Computed values

DFT-r2SCAN predicts that ZrIrSn (P-62m) has a rigidity modulus of 69 GPa and a Young's modulus (Y) of 183 GPa.
r²SCAN+rVV10 gives a neutral vacancy on the Se sublattice (v(Se)) in FeV₂Se₅ (Cmcm, No. 63) (Se-rich regime) an energy of formation of 1.2 eV.
r²SCAN+rVV10 gives the BiGa₂S₄(100) surface (P4/nnc, No. 126) an electron affinity χ from a semilocal functional of 3.93 eV and an ionization potential (semilocal DFT) of 6.77 eV.
DFT-r2SCAN predicts that Y₃MnNi₈ (R3m, No. 160) has a maximum local magnetic moment of 4.11 μ_B, a magnetisation μ_0M of 0.37 T, an absolute spin polarisation at the Fermi level of 47 % and a magnetic energy difference ΔE = E_other − E_FM (lowest-energy other order) of 19 meV per magnetic atom.
DFT-r2SCAN predicts that Co2MnAl (Fm-3m) has a density of 7.32 g/cc, a formation energy with respect to competing phases of 7 meV per atom, an atomization energy per atom of 4.41 eV atom⁻¹ and a density of states at the Fermi level of 0.41 per eV per atom.
r²SCAN+rVV10 predicts that calcium amide (P2₁/c, No. 14) has a volume per atom of 9 Å³ per atom.
DFT-r2SCAN predicts that RuPt₂ (Immm, No. 71) has a magnetization M of 0.5 Bohr magnetons per atom.
DFT-r2SCAN gives BiPt₂Te₃ (P3̄m1, No. 164) a magnetization M of 0.0 Bohr magnetons per atom.
a fit to the RPA's screening (on r²SCAN's bands) gives bismuth disulfide (C2/m, No. 12) an inverse screening length μ of 1.24 Å⁻¹.
DFT-r2SCAN predicts that the CaLaAuSi₃(111) surface (Fmmm, No. 69) has a surface energy γ of 0.9 J/m².
r²SCAN+rVV10 predicts that LaNiI (P6₃/mmc, No. 194) has a calculated electronic band gap of 0.0 eV.
r²SCAN+rVV10 predicts that the LaBi₃Te₆(101̄) surface (P2₁/m, No. 11) has a surface energy γ of 0.3 J/m².
r²SCANh gives a neutral vacancy on the O sublattice (V(O)) in glaserite-type Rb₃NaRu₂O₈ a net magnetic moment of the vacancy supercell relative to the pristine supercell of 0.00 μ_B.
r²SCAN+rVV10 gives barium zirconate (I4/mcm, No. 140) a density of 6.23 g/cc, a formation energy with respect to competing phases of -54 meV per atom and an atomization energy per atom of 7.02 eV atom⁻¹. Experimentally, BaZrO3 (cubic perovskite, Pm-3m) has a density of 6.23 g/cm³ (theoretical density).
DFT-r2SCAN gives wurtzite-stannite Cu₂MgSiS₄ an electronic dielectric permittivity ε_el (r2SCAN meta-GGA) of 6.02.
r²SCAN+rVV10 predicts that Sr₄Nb₅O₁₅ (C2/m, No. 12) has a density of 5.49 g/cc, a formation energy with respect to competing phases of -1 meV per atom, an atomization energy per atom of 6.69 eV atom⁻¹ and a density of states at the Fermi level of 0.21 per eV per atom.